Computed values

Formula	Symmetry	Case	Method	DOS within ~0.4 eV of E_F [states/eV per atom]
MgPdPtZr	F4̄3m, #216	In(Mg), 1 in every 8 substituted	GGA-PBEsol	0.598
AgLa₂P₄Pd₃	P4̄m2, #115	V(Pd)⁰ (4-fold site), periodic cell with 40 atoms	r²SCAN	0.316
La₃Mg₄Sc	P4/mmm, #123	V(Mg)⁰ (9-fold site), periodic cell with 32 atoms	GGA-PBEsol	1.112
Mg₂Si	P6̄2m, #189	Al(Si) (site 2 of 2), 1 in every 18 substituted	HSE	0.153
CaPt3B	P-6m2	-	r²SCAN	0.200
MoNbSe₈Ti₂	P1, #1	Bi(Se) (site 1 of 4), 1 in every 32 substituted	HSE06+D3(BJ)	0.362
Au₄LaMgZn₂	R3̄m, #166	V(La)⁰, periodic cell with 32 atoms	HSE	0.355
HfNb₁₁	C2/m, #12	V(Nb)⁰ (site 3 of 5), periodic cell with 36 atoms	HSE03	1.177
Nb₃Pt₈Ta	Immm, #71	-	HSE	0.324
AuCu4	C2/m	neutral Au-on-Cu antisite, 30-atom cell	EV93	0.285
AgAu₅	P4/mmm, #123	-	AM05	0.301
AlC₂Ta₃	P6₃/mmc, #194	Mg(Al), 1 in every 8 substituted	HSEsol	0.190